Computed values

* tetragonal Nb3Ir4Zn (P4/mmm): HSE06 electronic density of states near the Fermi level (within about 0.2 eV) 0.651 states/eV per atom
* tetragonal Pd5Ag (1 0 1) (P4/mmm), 10.7 Å film: r2SCAN+SOC electronic density of states near the Fermi level (within about 0.2 eV) 1.530 states/eV per atom